hexagonal HoCo3B2 (P6/mmm, no. 191), uniaxial [11-20] strain of +1.5% by PBEsol => largest single-site spin moment (m_max) 3.759 μB; vs lab value: unstrained HoCo3B2 (phase not stated): ordered moment 5.08 μB (for Ho, 4.5 K, neutron diffraction)
monoclinic Fe2Bi2O7 (C2/m, no. 12) by LDA => largest single-site spin moment (m_max) 2.217 μB